Within DFT-HSE06, a (010)-oriented surface of AlNbO4 (aluminium niobate) (space group No. 15) (15.1-Å-thick slab) is found to have a γ_surf of 1.55 J m⁻².

the ScZr4In(010) surface (space group No. 65) (14.1-Å-thick slab) was studied in WC (remark: doubtful: it includes the strain energy of another functional's geometry), where its γ_surf equals 1.98 J m⁻².